densified vitreous SiO2, one triplet O2 molecule, at one cell's bottleneck, in a ring of 7 Si and 7 O atoms, centred 1.87 Å from the nearest atom of the undisturbed glass, closest contact O to O 2.36 Å by PBE0-D3(BJ) on r²SCAN+rVV10 geometries (remark: not checked against measurements; the glass is a bond-switching model; the search can miss sites where the gas takes an electron or reacts) -> permeation barrier (highest point on the lowest-barrier path through the glass, relative to the free gas) 2.15 eV, E_a for diffusion (highest transition state on the easiest route through the glass vs. the most stable site) 1.91 eV
amorphous porous organosilicate (SiCOH) with a 2:3 molar ratio of methyl groups to silicon (Si27C18O45H54 structural model), one NH3 molecule, at one cell's bottleneck, centred 1.95 Å from the nearest atom of the undisturbed glass, closest contact H to H 2.35 Å by rev-vdW-DF2 on r²SCAN+rVV10 geometries (remark: not checked against measurements; the glass is a bond-switching model; what the saddle joins is unconfirmed; one of the path's saddles is unconfirmed, so the barrier may be too low; a lower path may be missing) -> permeation barrier (highest point on the lowest-barrier path through the glass, relative to the free gas) -0.13 eV, E_a for diffusion (highest transition state on the easiest route through the glass vs. the most stable site) 0.23 eV